{"formula": "CdGeSe₂", "sg": "#99", "case": "on the lattice of CdSnSe2", "xc": "rVV10", "electronic density of states near the Fermi level (within about 0.2 eV) [states/eV per atom]": 0.250, "mean carrier speed at the Fermi energy [10⁵ m/s]": 4.114}
{"formula": "Sc3FeBC3", "sg": "Cm", "xc": "PBE", "electronic density of states near the Fermi level (within about 0.2 eV) [states/eV per atom]": 0.494, "DOS spin polarization near E_F [%]": -15.20, "highest spin moment of any atom [μ_B]": 1.116}